Within PET-OMAD-S (machine-learned potential), CdZn3S2Se2 (P3m1) is found to have an elastic tensor component C<sub>44</sub> of 21.09 GPa, a ν (Hill average) of 0.327, a longitudinal wave velocity of the polycrystalline aggregate of 4.428 km s⁻¹, a polycrystalline transverse sound velocity of 2.245 km s⁻¹ and a Debye temperature (elastic) of 266.8 K.
NaGaGeO<sub>4</sub> (I-4) was studied in MACE-MPA-0 (machine-learned potential), where its elastic tensor component C<sub>44</sub> equals 32.64 GPa, its ν (Hill average) equals 0.278, its longitudinal wave velocity of the polycrystalline aggregate equals 4.728 km s⁻¹, its polycrystalline transverse sound velocity equals 2.623 km s⁻¹ and its Debye temperature (elastic) equals 351.9 K.